{"formula": "FeBiEu2O7", "sg": "Imma", "xc": "r2SCAN+U", "nearest neighbours (Fe–O) [Å]": 2.00, "nearest neighbours (Bi–O) [Å]": 2.08, "nearest neighbours (Eu–O) [Å]": 2.27}
{"formula": "Al3Au6Ca2", "sg": "R-3c", "xc": "r²SCAN", "nearest neighbours (Au–Al) [Å]": 2.57, "nearest neighbours (Ca–Au) [Å]": 3.18}
{"formula": "KAuNpS3", "sg": "Cmcm", "xc": "r2SCAN+rVV10", "nearest neighbours (Au–S) [Å]": 2.40, "nearest neighbours (Np–S) [Å]": 2.72, "nearest neighbours (K–S) [Å]": 3.19}
{"formula": "Co20W3B6", "sg": "Fm-3m", "xc": "r²SCAN", "nearest neighbours (Co–B) [Å]": 2.08, "nearest neighbours (W–Co) [Å]": 2.39}
{"formula": "Sb4Se3", "sg": "R-3m", "xc": "r2SCAN+rVV10", "nearest neighbours (Sb–Se) [Å]": 2.82, "nearest neighbours (Sb–Sb) [Å]": 2.86}
{"formula": "PuCoBaS3", "sg": "Cmcm", "xc": "r²SCAN", "nearest neighbours (Co–S) [Å]": 2.36, "nearest neighbours (Pu–S) [Å]": 2.75, "nearest neighbours (Ba–S) [Å]": 3.19}
{"formula": "Zr3PoCl7", "sg": "P1", "xc": "r2SCAN+rVV10", "nearest neighbours (Zr–Cl) [Å]": 2.53, "nearest neighbours (Zr–Po) [Å]": 2.89}
{"formula": "RuLuH4", "sg": "Ama2", "xc": "r²SCAN", "nearest neighbours (Ru–H) [Å]": 1.66, "nearest neighbours (Lu–H) [Å]": 2.27}
{"formula": "Al3GaPd4", "sg": "R3", "xc": "r²SCAN", "nearest neighbours (Pd–Al) [Å]": 2.55, "nearest neighbours (Pd–Ga) [Å]": 2.56}
{"formula": "Sn4Au2Ag", "sg": "C2/m", "xc": "r²SCAN", "nearest neighbours (Au–Sn) [Å]": 2.75, "nearest neighbours (Ag–Sn) [Å]": 2.86}
{"formula": "Tl2Ni3S4", "sg": "Fmmm", "xc": "r²SCAN", "nearest neighbours (Ni–S) [Å]": 2.20, "nearest neighbours (Tl–S) [Å]": 3.37}
{"formula": "Al3Ni7", "sg": "C2/m", "xc": "r²SCAN", "nearest neighbours (Ni–Al) [Å]": 2.40, "nearest neighbours (Ni–Ni) [Å]": 2.48}
{"formula": "ZnTi6C4", "sg": "Cmcm", "xc": "r²SCAN", "nearest neighbours (Ti–C) [Å]": 2.07, "nearest neighbours (Ti–Zn) [Å]": 2.56}
{"formula": "Na2PuTiSe4", "sg": "P2/m", "xc": "r²SCAN", "nearest neighbours (Ti–Se) [Å]": 2.71, "nearest neighbours (Pu–Se) [Å]": 2.85, "nearest neighbours (Na–Se) [Å]": 2.92}
{"formula": "schneiderhöhnite (Fe4As5O13)", "xc": "r2SCAN+U", "nearest neighbours (As–O) [Å]": 1.75, "nearest neighbours (Fe–O) [Å]": 1.93}
{"formula": "GaZnCu6", "sg": "P-6m2", "xc": "r²SCAN", "nearest neighbours (Cu–Cu) [Å]": 2.55, "nearest neighbours (Cu–Ga) [Å]": 2.57, "nearest neighbours (Cu–Zn) [Å]": 2.57}
{"formula": "VMo7", "sg": "P4/mmm", "xc": "r²SCAN", "nearest neighbours (Mo–Mo) [Å]": 2.70, "nearest neighbours (V–Mo) [Å]": 2.70}
{"formula": "HfV2Ni9", "sg": "P4/mmm", "xc": "r²SCAN", "nearest neighbours (Ni–Ni) [Å]": 2.49, "nearest neighbours (V–Ni) [Å]": 2.49, "nearest neighbours (Hf–Ni) [Å]": 2.54}
{"formula": "ZrPbAg2F8", "sg": "Pmmm", "xc": "r²SCAN", "nearest neighbours (Zr–F) [Å]": 2.07, "nearest neighbours (Ag–F) [Å]": 2.42, "nearest neighbours (Pb–F) [Å]": 2.44}
{"formula": "Cs2H2Po", "sg": "C2/c", "xc": "r2SCAN+rVV10", "nearest neighbours (H–H) [Å]": 0.75, "nearest neighbours (Cs–H) [Å]": 3.67, "nearest neighbours (Cs–Po) [Å]": 3.88}
{"formula": "Sb2TeSe2", "sg": "Pnma", "xc": "r2SCAN+rVV10", "nearest neighbours (Sb–Se) [Å]": 2.61, "nearest neighbours (Sb–Te) [Å]": 2.80}
{"formula": "Yb4AmO10B3", "sg": "Cm", "xc": "r²SCAN", "nearest neighbours (B–O) [Å]": 1.37, "nearest neighbours (Yb–O) [Å]": 2.23, "nearest neighbours (Am–O) [Å]": 2.35}
{"formula": "Ni2TbSi2", "sg": "I4/mmm", "xc": "r²SCAN", "nearest neighbours (Ni–Si) [Å]": 2.29, "nearest neighbours (Tb–Si) [Å]": 3.05}
{"formula": "YIr3Ga2", "sg": "P6/mmm", "xc": "r²SCAN", "nearest neighbours (Ir–Ga) [Å]": 2.50, "nearest neighbours (Y–Ga) [Å]": 3.20}
{"formula": "Ti2NbAuC", "sg": "P4/mmm", "xc": "r²SCAN", "nearest neighbours (Ti–C) [Å]": 2.09, "nearest neighbours (Nb–C) [Å]": 2.13, "nearest neighbours (Nb–Au) [Å]": 2.96}
{"formula": "Al4ZnTi5", "sg": "P4/mmm", "xc": "r²SCAN", "nearest neighbours (Ti–Zn) [Å]": 2.79, "nearest neighbours (Al–Al) [Å]": 2.81, "nearest neighbours (Ti–Ti) [Å]": 2.81}
{"formula": "SnGa2Ta5", "sg": "Fmmm", "xc": "r²SCAN", "nearest neighbours (Ta–Ta) [Å]": 2.53, "nearest neighbours (Ga–Ga) [Å]": 2.58, "nearest neighbours (Ta–Ga) [Å]": 2.66, "nearest neighbours (Ta–Sn) [Å]": 2.83}
{"formula": "Li2Ti3S6", "sg": "C2/m", "xc": "r²SCAN", "nearest neighbours (Ti–S) [Å]": 2.45, "nearest neighbours (Li–S) [Å]": 2.59}
{"formula": "VTlNa2Br6", "sg": "P1", "xc": "r2SCAN+U+rVV10", "nearest neighbours (V–Br) [Å]": 2.56, "nearest neighbours (Na–Br) [Å]": 2.87, "nearest neighbours (Tl–Br) [Å]": 3.13}
{"formula": "AuCuTiZr", "sg": "P4mm", "xc": "r²SCAN", "nearest neighbours (Cu–Au) [Å]": 2.74, "nearest neighbours (Ti–Au) [Å]": 2.74, "nearest neighbours (Zr–Cu) [Å]": 2.80}
{"formula": "Au2LaKSb2", "sg": "P-3m1", "xc": "r2SCAN+rVV10", "nearest neighbours (Au–Sb) [Å]": 2.71, "nearest neighbours (La–Au) [Å]": 3.33, "nearest neighbours (K–Sb) [Å]": 3.64}
{"formula": "AlGa2AuSr", "sg": "Imm2", "xc": "r²SCAN", "nearest neighbours (Au–Al) [Å]": 2.59, "nearest neighbours (Au–Ga) [Å]": 2.61, "nearest neighbours (Ga–Ga) [Å]": 2.63, "nearest neighbours (Sr–Ga) [Å]": 3.29}